compound, case, functional, shortest bond from adsorbate Ga to surface O [Å], largest change in Ga-C bond length on adsorption [Å]
"GaMe3 adsorbed on hydroxylated β-Ga2O3(010), with 5.8 terminal OH and 5.8 bridging OH per nm²", 0.73 intact molecules per nm², r2SCAN+rVV10, 2.12, 0.032